Relaxed structures from a DFT study of O3 adsorbed on Ru(0001) precovered with 2.9 tmm per nm²

They can include metastable forms and reference structures, such as a clean host or a free molecule. Learned potentials proposed many of the starting structures, and made any amorphous part.

A slab (C12H18O3Ru64), relaxed in rev-vdW-DF2 with the first 32 atoms held:
97
Lattice="10.8425 0 0 -5.4212 9.3898 0 0 0 22.5" pbc="T T F"
Ru 0 1.565 6
Ru 2.711 1.565 6
Ru 5.421 1.565 6
Ru 8.132 1.565 6
Ru -1.355 3.912 6
Ru 1.355 3.912 6
Ru 4.066 3.912 6
Ru 6.777 3.912 6
Ru -2.711 6.26 6
Ru 0 6.26 6
Ru 2.711 6.26 6
Ru 5.421 6.26 6
Ru -4.066 8.607 6
Ru -1.355 8.607 6
Ru 1.355 8.607 6
Ru 4.066 8.607 6
Ru 1.355 0.783 8.138
Ru 4.066 0.783 8.138
Ru 6.777 0.783 8.138
Ru 9.487 0.783 8.138
Ru 0 3.13 8.138
Ru 2.711 3.13 8.138
Ru 5.421 3.13 8.138
Ru 8.132 3.13 8.138
Ru -1.355 5.477 8.138
Ru 1.355 5.477 8.138
Ru 4.066 5.477 8.138
Ru 6.777 5.477 8.138
Ru -2.711 7.825 8.138
Ru 0 7.825 8.138
Ru 2.711 7.825 8.138
Ru 5.421 7.825 8.138
Ru 5.425 6.257 10.25
Ru 0.006 1.57 10.265
Ru 2.719 1.564 10.255
Ru 5.439 1.556 10.259
Ru 8.123 1.557 10.257
Ru -1.35 3.91 10.255
Ru 1.36 3.906 10.266
Ru 4.074 3.908 10.272
Ru 6.785 3.903 10.265
Ru -2.695 6.247 10.251
Ru 0.007 6.262 10.272
Ru 2.717 6.268 10.263
Ru -4.063 8.61 10.261
Ru -1.329 8.608 10.25
Ru 1.366 8.602 10.269
Ru 4.061 8.594 10.261
Ru 9.524 0.726 12.324
Ru 1.303 0.798 12.348
Ru 4.022 0.806 12.33
Ru 2.687 3.095 12.297
Ru 5.422 3.134 12.306
Ru 8.112 3.111 12.342
Ru 4.101 5.436 12.346
Ru 6.772 5.534 12.308
Ru -2.677 7.804 12.298
Ru 6.766 0.788 12.366
Ru -0.002 3.134 12.373
Ru -1.346 5.458 12.363
Ru 1.39 5.457 12.356
Ru -0.016 7.823 12.379
Ru 2.74 7.788 12.39
Ru 5.464 7.842 12.436
O -0.006 0.062 13.72
O 6.488 6.829 14.028
O -3.179 7.65 14.22
C 5.067 0.152 14.481
C 3.814 0.861 14.495
C 6.301 0.903 14.476
C -0.246 2.994 14.519
C 8.131 3.129 14.496
C -1.447 3.805 14.492
C -1.443 5.244 14.507
C 4.334 5.192 14.52
C 1.883 5.322 14.45
C 3.161 6.013 14.483
C 3.185 7.469 14.51
C -0.304 8.098 14.508
H 2.931 0.307 14.827
H 6.153 1.936 14.803
H -0.413 1.951 14.805
H 4.167 4.158 14.844
H 2.009 4.28 14.764
H -1.229 7.633 14.847
H 4.133 7.917 14.826
H 3.862 1.888 14.877
H 8.187 2.118 14.891
H 7.287 3.716 14.88
H 5.256 5.635 14.898
H -2.373 5.701 14.854
H 7.149 0.425 14.981
H 0.601 3.428 15.045
H -0.566 5.702 14.951
H 1.09 5.81 15.02
H 0.582 7.692 15
H 2.335 7.915 15.033

A slab (C12H18O3Ru64), relaxed in rev-vdW-DF2 with the first 32 atoms held:
97
Lattice="10.8425 0 0 -5.4212 9.3898 0 0 0 22.5" pbc="T T F"
Ru 0 1.565 6
Ru 2.711 1.565 6
Ru 5.421 1.565 6
Ru 8.132 1.565 6
Ru -1.355 3.912 6
Ru 1.355 3.912 6
Ru 4.066 3.912 6
Ru 6.777 3.912 6
Ru -2.711 6.26 6
Ru 0 6.26 6
Ru 2.711 6.26 6
Ru 5.421 6.26 6
Ru -4.066 8.607 6
Ru -1.355 8.607 6
Ru 1.355 8.607 6
Ru 4.066 8.607 6
Ru 1.355 0.783 8.138
Ru 4.066 0.783 8.138
Ru 6.777 0.783 8.138
Ru 9.487 0.783 8.138
Ru 0 3.13 8.138
Ru 2.711 3.13 8.138
Ru 5.421 3.13 8.138
Ru 8.132 3.13 8.138
Ru -1.355 5.477 8.138
Ru 1.355 5.477 8.138
Ru 4.066 5.477 8.138
Ru 6.777 5.477 8.138
Ru -2.711 7.825 8.138
Ru 0 7.825 8.138
Ru 2.711 7.825 8.138
Ru 5.421 7.825 8.138
Ru -0.008 1.562 10.249
Ru 8.137 1.567 10.25
Ru 1.366 3.896 10.246
Ru 6.788 3.935 10.243
Ru 2.719 1.562 10.279
Ru 5.429 1.559 10.255
Ru -1.36 3.914 10.267
Ru 4.065 3.93 10.253
Ru 2.726 6.237 10.268
Ru -2.721 6.262 10.269
Ru -0.005 6.255 10.272
Ru 5.417 6.254 10.27
Ru -4.068 8.591 10.258
Ru -1.359 8.605 10.274
Ru 1.356 8.605 10.26
Ru 4.074 8.6 10.258
Ru 1.27 0.793 12.32
Ru 4.105 0.828 12.346
Ru 0.019 3.066 12.307
Ru 5.387 3.151 12.297
Ru 8.11 3.155 12.341
Ru 1.283 5.419 12.337
Ru -1.364 5.478 12.311
Ru 2.642 7.797 12.322
Ru -2.679 7.875 12.342
Ru 0.02 7.857 12.316
Ru 9.428 0.746 12.359
Ru 6.763 0.8 12.363
Ru 3.99 5.483 12.413
Ru 6.768 5.485 12.376
Ru 5.411 7.849 12.37
Ru 2.745 3.066 12.527
O 4.25 2.361 13.713
O 0.732 2.005 14.004
C 1.74 7.388 14.25
O 1.977 2.623 14.343
C 1.892 5.941 14.425
H 0.674 7.695 14.427
C 9.146 0.791 14.514
C 6.641 1.032 14.52
C 7.961 1.607 14.494
C 8.091 3.044 14.496
C 0.693 5.17 14.482
C 3.258 5.404 14.507
C 6.969 5.836 14.506
C -3.851 7.282 14.492
C -2.592 7.984 14.505
C 5.76 8.033 14.501
H 5.844 1.722 14.805
H 0.75 4.147 14.843
H -0.22 5.719 14.754
H -4.956 9.07 14.817
H 10.02 1.291 14.935
H -1.804 3.424 14.898
H 7.212 3.547 14.895
H 3.337 4.396 14.926
H -2.935 5.406 14.867
H -1.738 7.418 14.895
H 2.366 8.002 14.911
H -2.616 9.023 14.854
H 3.593 9.178 14.911
H 6.547 0.072 15.022
H 6.089 5.38 14.977
H 3.951 6.097 15
H 4.918 7.545 15

A slab (C12H18O3Ru64), relaxed in rev-vdW-DF2 with the first 32 atoms held:
97
Lattice="10.8425 0 0 -5.4212 9.3898 0 0 0 22.5" pbc="T T F"
Ru 0 1.565 6
Ru 2.711 1.565 6
Ru 5.421 1.565 6
Ru 8.132 1.565 6
Ru -1.355 3.912 6
Ru 1.355 3.912 6
Ru 4.066 3.912 6
Ru 6.777 3.912 6
Ru -2.711 6.26 6
Ru 0 6.26 6
Ru 2.711 6.26 6
Ru 5.421 6.26 6
Ru -4.066 8.607 6
Ru -1.355 8.607 6
Ru 1.355 8.607 6
Ru 4.066 8.607 6
Ru 1.355 0.783 8.138
Ru 4.066 0.783 8.138
Ru 6.777 0.783 8.138
Ru 9.487 0.783 8.138
Ru 0 3.13 8.138
Ru 2.711 3.13 8.138
Ru 5.421 3.13 8.138
Ru 8.132 3.13 8.138
Ru -1.355 5.477 8.138
Ru 1.355 5.477 8.138
Ru 4.066 5.477 8.138
Ru 6.777 5.477 8.138
Ru -2.711 7.825 8.138
Ru 0 7.825 8.138
Ru 2.711 7.825 8.138
Ru 5.421 7.825 8.138
Ru -1.346 3.918 10.246
Ru -2.713 6.238 10.25
Ru 0.01 1.563 10.252
Ru 2.719 1.584 10.286
Ru 5.427 1.571 10.252
Ru 8.118 1.555 10.278
Ru 1.374 3.908 10.268
Ru 4.05 3.894 10.27
Ru 6.788 3.907 10.275
Ru 0 6.247 10.251
Ru 2.714 6.242 10.268
Ru 5.431 6.252 10.253
Ru -4.078 8.602 10.253
Ru -1.329 8.609 10.259
Ru 1.349 8.623 10.287
Ru 4.082 8.601 10.254
Ru 9.555 0.805 12.324
Ru 0.018 3.1 12.291
Ru -1.43 5.529 12.35
Ru 2.706 7.833 12.292
Ru -2.696 7.877 12.289
Ru 1.416 0.713 12.36
Ru 4.001 0.694 12.394
Ru 6.863 0.713 12.421
Ru 8.171 3.134 12.36
Ru 5.438 3.154 12.354
Ru 6.732 5.405 12.353
Ru 1.309 5.452 12.364
Ru 4.029 5.481 12.354
Ru 0.043 7.785 12.361
Ru 5.428 7.795 12.352
Ru 2.68 3.177 12.549
O 5.411 1.576 13.532
O -2.75 9.321 13.764
C -0.578 1.415 14.348
O 2.677 2.921 14.265
C 7.947 0.313 14.376
C 8.83 1.474 14.418
H -0.078 2.384 14.539
C 8.182 2.769 14.487
C 6.266 5.141 14.46
C 0.821 5.308 14.482
C 3.896 5.804 14.489
C -1.575 5.991 14.462
C 5.275 6.19 14.485
C -0.188 6.35 14.485
C 5.611 7.594 14.507
C 0.169 7.738 14.522
H 3.013 8.735 14.576
H 5.831 4.165 14.719
H -2.251 6.809 14.732
H -0.02 0.598 14.8
H 0.435 4.321 14.762
H 3.211 6.606 14.783
H -4.213 7.853 14.817
H 7.157 2.714 14.865
H 3.649 4.828 14.919
H 1.172 7.914 14.904
H -0.585 8.432 14.912
H 7.037 0.43 14.975
H 8.78 3.504 15.026
H -1.806 5.062 14.976
H 7.183 5.333 15.014
H 1.726 5.531 15.045
H 4.856 8.204 15.011

A slab (C12H18O3Ru64), relaxed in rev-vdW-DF2 with the first 32 atoms held:
97
Lattice="10.8425 0 0 -5.4212 9.3898 0 0 0 22.5" pbc="T T F"
Ru 0 1.565 6
Ru 2.711 1.565 6
Ru 5.421 1.565 6
Ru 8.132 1.565 6
Ru -1.355 3.912 6
Ru 1.355 3.912 6
Ru 4.066 3.912 6
Ru 6.777 3.912 6
Ru -2.711 6.26 6
Ru 0 6.26 6
Ru 2.711 6.26 6
Ru 5.421 6.26 6
Ru -4.066 8.607 6
Ru -1.355 8.607 6
Ru 1.355 8.607 6
Ru 4.066 8.607 6
Ru 1.355 0.783 8.138
Ru 4.066 0.783 8.138
Ru 6.777 0.783 8.138
Ru 9.487 0.783 8.138
Ru 0 3.13 8.138
Ru 2.711 3.13 8.138
Ru 5.421 3.13 8.138
Ru 8.132 3.13 8.138
Ru -1.355 5.477 8.138
Ru 1.355 5.477 8.138
Ru 4.066 5.477 8.138
Ru 6.777 5.477 8.138
Ru -2.711 7.825 8.138
Ru 0 7.825 8.138
Ru 2.711 7.825 8.138
Ru 5.421 7.825 8.138
Ru 4.067 8.605 10.245
Ru 0 1.582 10.252
Ru 2.725 1.579 10.255
Ru 5.42 1.577 10.262
Ru 8.129 1.569 10.27
Ru -1.354 3.91 10.253
Ru 1.365 3.912 10.271
Ru 4.072 3.916 10.272
Ru 6.766 3.902 10.264
Ru -2.702 6.253 10.26
Ru 0.006 6.257 10.266
Ru 2.725 6.254 10.263
Ru 5.408 6.257 10.262
Ru -4.056 8.608 10.261
Ru -1.349 8.608 10.26
Ru 1.36 8.61 10.273
Ru 4.049 0.721 12.341
Ru 1.326 0.817 12.297
Ru 6.768 0.776 12.307
Ru 9.525 0.775 12.302
Ru 8.1 3.121 12.346
Ru 6.756 5.538 12.322
Ru -2.72 7.762 12.343
Ru -0.026 7.817 12.301
Ru 2.723 7.88 12.343
Ru 2.684 3.093 12.373
Ru 5.41 3.105 12.376
Ru -0.007 3.164 12.367
Ru -1.36 5.471 12.37
Ru 1.36 5.535 12.354
Ru 4.052 5.512 12.39
Ru 5.496 7.848 12.43
O -4.016 7.007 13.737
O 0.097 0.117 13.839
C 1.472 6.159 14.424
C 3.962 0.459 14.508
C 3.97 1.896 14.488
C 2.712 2.613 14.489
C 5.227 2.616 14.487
C 8.137 3.13 14.503
C -0.233 3.199 14.511
C -1.493 3.9 14.494
C -1.587 5.345 14.521
C 3.978 5.999 14.513
C 2.772 6.817 14.475
C 2.8 8.247 14.515
H 0.669 6.859 14.704
H 1.872 1.992 14.819
H 6.06 1.991 14.827
H -2.566 5.734 14.82
H -2.385 9.365 14.842
H 8.238 2.11 14.895
H -0.286 2.172 14.894
H 7.277 3.673 14.893
H 0.592 3.754 14.95
H 4.881 6.519 14.854
H 1.876 8.726 14.861
H 3.712 8.726 14.885
H -0.548 9.365 14.882
H 2.732 3.584 14.996
H 5.216 3.591 14.989
H 3.839 5.041 15.023
H 1.407 5.24 15.017
H -0.771 5.857 15.027
O 0.235 0.102 15.185

A slab (C12H18O3Ru64), relaxed in rev-vdW-DF2 with the first 32 atoms held:
97
Lattice="10.8425 0 0 -5.4212 9.3898 0 0 0 25" pbc="T T F"
Ru 0 1.565 6
Ru 2.711 1.565 6
Ru 5.421 1.565 6
Ru 8.132 1.565 6
Ru -1.355 3.912 6
Ru 1.355 3.912 6
Ru 4.066 3.912 6
Ru 6.777 3.912 6
Ru -2.711 6.26 6
Ru 0 6.26 6
Ru 2.711 6.26 6
Ru 5.421 6.26 6
Ru -4.066 8.607 6
Ru -1.355 8.607 6
Ru 1.355 8.607 6
Ru 4.066 8.607 6
Ru 1.355 0.783 8.138
Ru 4.066 0.783 8.138
Ru 6.777 0.783 8.138
Ru 9.487 0.783 8.138
Ru 0 3.13 8.138
Ru 2.711 3.13 8.138
Ru 5.421 3.13 8.138
Ru 8.132 3.13 8.138
Ru -1.355 5.477 8.138
Ru 1.355 5.477 8.138
Ru 4.066 5.477 8.138
Ru 6.777 5.477 8.138
Ru -2.711 7.825 8.138
Ru 0 7.825 8.138
Ru 2.711 7.825 8.138
Ru 5.421 7.825 8.138
Ru 0.019 6.271 10.249
Ru -0.002 1.573 10.263
Ru 2.716 1.568 10.259
Ru 5.421 1.571 10.261
Ru 8.139 1.567 10.258
Ru -1.35 3.889 10.254
Ru 1.353 3.908 10.281
Ru 4.073 3.906 10.263
Ru 6.786 3.906 10.282
Ru -2.719 6.272 10.254
Ru 2.722 6.266 10.282
Ru 5.424 6.264 10.285
Ru -4.063 8.603 10.281
Ru -1.35 8.611 10.276
Ru 1.364 8.605 10.281
Ru 4.071 8.613 10.259
Ru 1.348 0.798 12.303
Ru 6.789 0.798 12.303
Ru 6.761 5.448 12.329
Ru 1.387 5.469 12.313
Ru 4.065 5.472 12.31
Ru -1.348 5.553 12.304
Ru -2.725 7.834 12.313
Ru 0.019 7.835 12.308
Ru 4.067 0.748 12.357
Ru 9.493 0.811 12.378
Ru 2.694 3.121 12.362
Ru 5.425 3.12 12.371
Ru 0.003 3.199 12.375
Ru 8.12 3.189 12.367
Ru 2.706 7.835 12.383
Ru 5.426 7.82 12.378
C 8.15 4.241 14.321
C -0.154 4.142 14.385
C -1.395 4.928 14.394
C -1.345 6.366 14.389
C 9.554 0.615 14.535
C 4.077 0.762 14.522
C 4.044 2.209 14.508
C 2.776 2.91 14.513
C 5.28 2.963 14.522
C 5.307 7.783 14.547
C 4.075 8.552 14.524
H 7.303 4.914 14.589
C 2.788 7.879 14.555
H 0.721 4.734 14.711
H -0.415 6.843 14.73
H -2.254 6.9 14.703
H 3.177 0.277 14.921
H 5.001 0.322 14.918
H -0.344 1.016 14.924
H 1.928 2.322 14.886
H 6.139 2.421 14.935
H 8.066 3.327 14.933
H 5.191 3.973 14.943
H 5.207 6.758 14.926
H 8.687 1.106 14.995
H -0.201 3.203 14.959
H 2.809 3.913 14.958
H 2.805 6.86 14.96
H -4.675 8.304 14.982
H 1.971 8.481 14.972
O 7.339 1.691 17.177
O 9.145 2.723 17.963
O 8.071 2.038 18.21

A slab (C12H18O3Ru64), relaxed in rev-vdW-DF2 with the first 32 atoms held:
97
Lattice="10.8425 0 0 -5.4212 9.3898 0 0 0 25" pbc="T T F"
Ru 0 1.565 6
Ru 2.711 1.565 6
Ru 5.421 1.565 6
Ru 8.132 1.565 6
Ru -1.355 3.912 6
Ru 1.355 3.912 6
Ru 4.066 3.912 6
Ru 6.777 3.912 6
Ru -2.711 6.26 6
Ru 0 6.26 6
Ru 2.711 6.26 6
Ru 5.421 6.26 6
Ru -4.066 8.607 6
Ru -1.355 8.607 6
Ru 1.355 8.607 6
Ru 4.066 8.607 6
Ru 1.355 0.783 8.138
Ru 4.066 0.783 8.138
Ru 6.777 0.783 8.138
Ru 9.487 0.783 8.138
Ru 0 3.13 8.138
Ru 2.711 3.13 8.138
Ru 5.421 3.13 8.138
Ru 8.132 3.13 8.138
Ru -1.355 5.477 8.138
Ru 1.355 5.477 8.138
Ru 4.066 5.477 8.138
Ru 6.777 5.477 8.138
Ru -2.711 7.825 8.138
Ru 0 7.825 8.138
Ru 2.711 7.825 8.138
Ru 5.421 7.825 8.138
Ru 1.349 8.608 10.244
Ru 0.012 1.555 10.258
Ru 2.717 1.558 10.268
Ru 5.421 1.556 10.267
Ru 8.14 1.563 10.268
Ru -1.352 3.917 10.266
Ru 1.369 3.902 10.255
Ru 4.062 3.911 10.274
Ru 6.785 3.912 10.265
Ru -2.702 6.256 10.276
Ru 0.006 6.254 10.282
Ru 2.723 6.25 10.276
Ru 5.418 6.265 10.254
Ru -4.068 8.609 10.275
Ru -1.354 8.614 10.256
Ru 4.076 8.6 10.273
Ru 9.488 0.763 12.3
Ru -0.05 3.143 12.332
Ru 5.403 3.121 12.295
Ru 8.137 3.131 12.296
Ru 6.799 5.45 12.343
Ru -1.345 5.503 12.322
Ru 1.362 5.459 12.307
Ru -2.683 7.83 12.311
Ru 0.051 7.801 12.32
Ru 2.684 7.839 12.334
Ru 4.097 0.746 12.384
Ru 1.334 0.779 12.373
Ru 6.812 0.837 12.357
Ru 2.693 3.142 12.369
Ru 4.079 5.465 12.371
Ru 5.447 7.812 12.375
C 0.948 8.013 14.279
C 5.921 0.009 14.434
C 4.492 0.318 14.498
C 1.075 1.051 14.507
C 6.895 1.062 14.529
C 1.009 2.496 14.48
C -0.268 3.161 14.484
C 2.229 3.28 14.479
C 6.844 5.311 14.508
C 4.341 5.423 14.522
C 5.626 6.084 14.5
C 5.681 7.531 14.511
H 2.048 7.89 14.473
H -1.119 2.564 14.838
H -0.284 4.196 14.845
H 2.068 4.312 14.813
H 0.393 7.234 14.827
H -1.538 8.861 14.849
H 0.15 0.584 14.858
H 7.885 0.784 14.906
H 6.535 2.023 14.914
H 6.738 4.276 14.858
H 4.383 4.392 14.884
H -3.108 5.799 14.919
H -4.206 7.933 14.866
H 1.963 0.631 14.991
H 4.265 1.242 15.048
H 3.072 2.809 14.998
H 3.527 5.992 14.986
H 4.82 8.011 14.993
O -1.164 6.18 15.656
O 0.854 5.642 16.458
O -0.409 5.876 16.727

A slab (C12H18O3Ru64), relaxed in rev-vdW-DF2 with the first 32 atoms held:
97
Lattice="10.8425 0 0 -5.4212 9.3898 0 0 0 25" pbc="T T F"
Ru 0 1.565 6
Ru 2.711 1.565 6
Ru 5.421 1.565 6
Ru 8.132 1.565 6
Ru -1.355 3.912 6
Ru 1.355 3.912 6
Ru 4.066 3.912 6
Ru 6.777 3.912 6
Ru -2.711 6.26 6
Ru 0 6.26 6
Ru 2.711 6.26 6
Ru 5.421 6.26 6
Ru -4.066 8.607 6
Ru -1.355 8.607 6
Ru 1.355 8.607 6
Ru 4.066 8.607 6
Ru 1.355 0.783 8.138
Ru 4.066 0.783 8.138
Ru 6.777 0.783 8.138
Ru 9.487 0.783 8.138
Ru 0 3.13 8.138
Ru 2.711 3.13 8.138
Ru 5.421 3.13 8.138
Ru 8.132 3.13 8.138
Ru -1.355 5.477 8.138
Ru 1.355 5.477 8.138
Ru 4.066 5.477 8.138
Ru 6.777 5.477 8.138
Ru -2.711 7.825 8.138
Ru 0 7.825 8.138
Ru 2.711 7.825 8.138
Ru 5.421 7.825 8.138
Ru 5.425 6.258 10.25
Ru 0.006 1.571 10.265
Ru 2.718 1.565 10.254
Ru 5.439 1.557 10.259
Ru 8.123 1.559 10.257
Ru -1.35 3.911 10.255
Ru 1.36 3.908 10.266
Ru 4.074 3.91 10.273
Ru 6.784 3.905 10.265
Ru -2.695 6.248 10.252
Ru 0.007 6.263 10.273
Ru 2.717 6.269 10.263
Ru -4.064 8.611 10.261
Ru -1.33 8.609 10.25
Ru 1.366 8.603 10.269
Ru 4.061 8.596 10.261
Ru 9.524 0.729 12.323
Ru 1.303 0.801 12.348
Ru 4.019 0.808 12.329
Ru 2.687 3.098 12.297
Ru 5.421 3.135 12.306
Ru 8.112 3.114 12.342
Ru 4.098 5.439 12.346
Ru 6.77 5.535 12.308
Ru -2.677 7.805 12.298
Ru 6.764 0.792 12.366
Ru -0.001 3.137 12.373
Ru -1.347 5.461 12.364
Ru 1.388 5.463 12.359
Ru -0.018 7.828 12.379
Ru 2.739 7.793 12.39
Ru 5.463 7.844 12.435
O -0.004 0.066 13.719
O 6.483 6.831 14.028
O -3.185 7.651 14.22
C 5.047 0.175 14.48
C 3.79 0.875 14.495
C 6.278 0.931 14.469
C -0.247 3 14.519
C 8.13 3.136 14.496
C -1.448 3.811 14.493
C 4.311 5.213 14.519
C -1.445 5.25 14.507
C 1.861 5.364 14.459
C 3.144 6.044 14.485
C 3.18 7.498 14.511
C -0.312 8.121 14.507
H 2.909 0.316 14.825
H -0.415 1.956 14.804
H 6.126 1.967 14.79
H 4.134 4.182 14.847
H 1.975 4.326 14.787
H -1.231 7.647 14.848
H 4.132 7.939 14.824
H 3.831 1.905 14.872
H 8.184 2.125 14.892
H 7.287 3.725 14.879
H 5.236 5.649 14.897
H -2.377 5.705 14.854
H 7.126 0.461 14.982
H 0.601 3.43 15.045
H -0.571 5.711 14.953
H 1.073 5.872 15.018
H 0.579 7.728 15.002
H 2.334 7.954 15.032

A slab (C12H18O3Ru64), relaxed in rev-vdW-DF2 with the first 32 atoms held:
97
Lattice="10.8425 0 0 -5.4212 9.3898 0 0 0 25" pbc="T T F"
Ru 0 1.565 6
Ru 2.711 1.565 6
Ru 5.421 1.565 6
Ru 8.132 1.565 6
Ru -1.355 3.912 6
Ru 1.355 3.912 6
Ru 4.066 3.912 6
Ru 6.777 3.912 6
Ru -2.711 6.26 6
Ru 0 6.26 6
Ru 2.711 6.26 6
Ru 5.421 6.26 6
Ru -4.066 8.607 6
Ru -1.355 8.607 6
Ru 1.355 8.607 6
Ru 4.066 8.607 6
Ru 1.355 0.783 8.138
Ru 4.066 0.783 8.138
Ru 6.777 0.783 8.138
Ru 9.487 0.783 8.138
Ru 0 3.13 8.138
Ru 2.711 3.13 8.138
Ru 5.421 3.13 8.138
Ru 8.132 3.13 8.138
Ru -1.355 5.477 8.138
Ru 1.355 5.477 8.138
Ru 4.066 5.477 8.138
Ru 6.777 5.477 8.138
Ru -2.711 7.825 8.138
Ru 0 7.825 8.138
Ru 2.711 7.825 8.138
Ru 5.421 7.825 8.138
Ru 1.353 3.908 10.248
Ru -4.071 8.584 10.25
Ru -0.009 1.558 10.256
Ru 2.72 1.559 10.26
Ru 5.434 1.557 10.262
Ru 8.139 1.563 10.255
Ru -1.358 3.909 10.264
Ru 4.066 3.925 10.262
Ru 6.783 3.924 10.261
Ru 2.724 6.248 10.265
Ru -2.719 6.251 10.259
Ru 0.003 6.253 10.273
Ru 5.422 6.252 10.269
Ru -1.355 8.602 10.256
Ru 1.36 8.604 10.266
Ru 4.073 8.6 10.274
Ru 1.326 0.761 12.3
Ru 4.114 0.825 12.341
Ru 0.052 3.107 12.313
Ru 5.354 3.119 12.318
Ru 8.13 3.156 12.342
Ru -1.348 5.48 12.304
Ru 1.309 5.463 12.345
Ru -2.665 7.856 12.333
Ru -0.014 7.853 12.294
Ru 6.786 0.786 12.369
Ru 9.469 0.779 12.366
Ru 2.711 3.083 12.431
Ru 4.032 5.469 12.392
Ru 6.796 5.485 12.367
Ru 2.682 7.801 12.357
Ru 5.434 7.841 12.382
O 4.122 2.316 13.723
O 1.315 2.706 14.028
O 1.438 1.28 14.222
C 9.327 0.975 14.508
C 6.779 1.061 14.517
C 8.081 1.696 14.492
C 8.128 3.129 14.497
C 3.541 5.239 14.513
C 0.996 5.393 14.518
C 7.139 5.835 14.476
C 2.297 5.993 14.483
C -3.741 7.279 14.484
C 2.342 7.445 14.455
C -2.504 8.015 14.497
C 5.822 7.951 14.511
H 5.959 1.727 14.804
H 3.45 4.194 14.826
H -2.733 5.448 14.801
H 0.188 6.058 14.844
H 1.382 7.86 14.777
H -2.546 9.057 14.828
H -0.656 1.555 14.854
H -1.785 3.565 14.884
H 7.223 3.587 14.889
H 0.915 4.375 14.899
H -1.635 7.463 14.876
H -4.966 8.984 14.852
H 6.729 0.11 15.04
H 6.304 5.337 14.984
H 4.356 5.748 15.035
H 5.033 7.38 15.003
H 3.17 7.879 15.019
H 3.867 9.378 14.956

A slab (C12H18O3Ru64), relaxed in rev-vdW-DF2 with the first 32 atoms held:
97
Lattice="10.8425 0 0 -5.4212 9.3898 0 0 0 25" pbc="T T F"
Ru 0 1.565 6
Ru 2.711 1.565 6
Ru 5.421 1.565 6
Ru 8.132 1.565 6
Ru -1.355 3.912 6
Ru 1.355 3.912 6
Ru 4.066 3.912 6
Ru 6.777 3.912 6
Ru -2.711 6.26 6
Ru 0 6.26 6
Ru 2.711 6.26 6
Ru 5.421 6.26 6
Ru -4.066 8.607 6
Ru -1.355 8.607 6
Ru 1.355 8.607 6
Ru 4.066 8.607 6
Ru 1.355 0.783 8.138
Ru 4.066 0.783 8.138
Ru 6.777 0.783 8.138
Ru 9.487 0.783 8.138
Ru 0 3.13 8.138
Ru 2.711 3.13 8.138
Ru 5.421 3.13 8.138
Ru 8.132 3.13 8.138
Ru -1.355 5.477 8.138
Ru 1.355 5.477 8.138
Ru 4.066 5.477 8.138
Ru 6.777 5.477 8.138
Ru -2.711 7.825 8.138
Ru 0 7.825 8.138
Ru 2.711 7.825 8.138
Ru 5.421 7.825 8.138
Ru 5.428 1.558 10.249
Ru -1.347 8.606 10.244
Ru 0 1.565 10.265
Ru 2.721 1.558 10.283
Ru 8.134 1.568 10.261
Ru -1.357 3.915 10.251
Ru 1.357 3.913 10.257
Ru 4.064 3.912 10.26
Ru 6.786 3.922 10.274
Ru -2.706 6.245 10.255
Ru 2.723 6.249 10.254
Ru -0.003 6.268 10.259
Ru 5.433 6.254 10.26
Ru -4.07 8.612 10.258
Ru 1.339 8.621 10.273
Ru 4.08 8.615 10.264
Ru 0.038 3.11 12.301
Ru 5.387 3.07 12.312
Ru 1.344 5.4 12.33
Ru 0.091 7.809 12.346
Ru 2.701 7.832 12.285
Ru -2.687 7.887 12.309
Ru 1.382 0.739 12.37
Ru 6.826 0.76 12.367
Ru 9.546 0.837 12.351
Ru 2.728 3.141 12.356
Ru 8.097 3.167 12.361
Ru -1.37 5.535 12.353
Ru 4.074 5.476 12.351
Ru 6.794 5.539 12.374
Ru 5.367 7.84 12.35
Ru 4.105 0.773 12.492
O -2.743 9.32 13.727
O 4.512 2.156 14.057
O 3.198 2.772 14.259
C 0.881 7.287 14.341
C 1.023 4.756 14.409
C 0.268 5.974 14.424
C 7.228 0.673 14.504
C 9.653 1.393 14.457
C 8.237 1.699 14.472
C 7.807 3.062 14.49
C 4.237 5.508 14.502
C -1.173 5.95 14.469
C 6.711 5.92 14.514
C 5.361 6.406 14.491
H 1.966 7.287 14.541
C 5.144 7.824 14.488
H 0.425 3.856 14.619
H -0.56 2.257 14.709
H -1.595 6.921 14.748
H 6.762 3.177 14.789
H -3.427 6.688 14.832
H 4.147 8.118 14.828
H 4.427 4.493 14.863
H 2.002 4.699 14.877
H 3.34 5.946 14.947
H 0.369 8.074 14.91
H 5.956 8.436 14.898
H 2.196 9.109 14.853
H 9.97 0.522 15.024
H 6.283 0.956 14.986
H 8.49 3.747 14.985
H 6.844 4.977 15.035
H -1.603 5.136 15.052
